Computed values

PET-OMat-S (machine-learned potential) gives intermetallic BaPd₂Al₅ [Immm, #71] (remark: without LO-TO splitting) an ω_max(Γ) of 409 cm^-1.